r2SCAN meta-GGA run on CdSiP2 in I-42d finished: average linear TEC at T = 100 K = 1.5 ppm/°C, average linear TEC at T = 200 K = 3.9 ppm/°C, average linear TEC at room temperature = 5.1 ppm/°C, average linear TEC at T = 400 K = 5.7 ppm/°C, average linear TEC at T = 500 K = 5.9 ppm/°C, average linear TEC at T = 700 K = 6.2 ppm/°C [lab value: linear thermal expansion coefficient 0 10⁻⁶/K (along c, 300 to 570 K)]
r2SCAN meta-GGA run on V2C in P-3m1, #164 finished: average linear TEC at T = 1000 K = 7.1 ppm/°C, average linear TEC at T = 1300 K = 7.3 ppm/°C
r2SCAN+U run on LaVO3 in P21/c finished: average linear TEC at T = 100 K = 4.8 ppm/°C, average linear TEC at T = 200 K = 7.8 ppm/°C, average linear TEC at room temperature = 9.3 ppm/°C, average linear TEC at T = 400 K = 10.1 ppm/°C, average linear TEC at T = 500 K = 10.5 ppm/°C
r2SCAN meta-GGA run on Mg2Rh in I4/mmm, #139 finished: average linear TEC at T = 100 K = 5.4 ppm/°C, average linear TEC at T = 200 K = 9.9 ppm/°C, average linear TEC at room temperature = 11.3 ppm/°C, average linear TEC at T = 400 K = 11.9 ppm/°C, average linear TEC at T = 500 K = 12.2 ppm/°C, average linear TEC at T = 700 K = 12.5 ppm/°C
r2SCAN meta-GGA run on Ti3Cu3O in Fd-3m finished: average linear TEC at T = 100 K = 5.0 ppm/°C, average linear TEC at T = 200 K = 8.3 ppm/°C, average linear TEC at room temperature = 9.4 ppm/°C, average linear TEC at T = 400 K = 9.8 ppm/°C, average linear TEC at T = 500 K = 10.0 ppm/°C, average linear TEC at T = 700 K = 10.1 ppm/°C
r2SCAN meta-GGA run on SrGe4O9 in P321, #150 finished: average linear TEC at T = 1000 K = 7.9 ppm/°C, average linear TEC at T = 1300 K = 8.0 ppm/°C
r2SCAN meta-GGA run on V3SiC in Cmcm, #63 finished: average linear TEC at T = 100 K = 2.7 ppm/°C, average linear TEC at T = 200 K = 5.7 ppm/°C, average linear TEC at room temperature = 7.1 ppm/°C, average linear TEC at T = 400 K = 7.8 ppm/°C, average linear TEC at T = 500 K = 8.2 ppm/°C, average linear TEC at T = 700 K = 8.6 ppm/°C
r2SCAN meta-GGA run on La2SiO5 in P21/c finished: average linear TEC at T = 1000 K = 7.0 ppm/°C, average linear TEC at T = 1300 K = 7.1 ppm/°C